Compound; Case; Theory; Remark; Decadic logarithm of the rate coefficient in s⁻¹ for reaction out of the adsorbed state at 250 °C
methylated amorphous SiO2 (a model of SiOCH), with 2.8 Si-CH3 and 1.4 OH per nm², carrying the product of O-H* + Ru(PhEt)(Et-chd) → O-Ru(PhEt)(Et-chd·H)*; reaction Ru(PhEt)(Et-chd·H)* + H2 → RuH(PhEt)(Et-chd·H)* + H* (with that H on an atom that held the fragment), surface cell area 1.45 nm², p = 10 Pa; transition-state theory on HSE06-D3(BJ)//r²SCAN+rVV10; "not checked against measurements; a lower path may exist; one patch of a glass that a learned potential made; the slab may have a lower form"; -1.5